Computed values

YSc4Hf(010) slab (space group Amm2, No. 38), 9.8 Å film by WC => vacuum work function 3.1 eV